DFT results

[SevenNet-l3i5 (machine-learned potential)] rutile-type ZrO2 in P42/mnm, No. 136: structural energy difference relative to the P21/c form = 56.41 meV/atom
[PBE+D3(BJ)] In2Ga2SSe3 in R3m, -0.8% biaxial strain in the (0001) plane: cell volume per atom = 25.7 Å3/atom